First-principles data

- γ'-MoC (space group P63/mmc), at 12 GPa: PET-OMat-S (machine-learned potential) cell volume per atom 10.1 Å³ per atom
- Hf2PdTe6 (space group R-3): BEEF-vdW cell volume per atom 31.6 Å³ per atom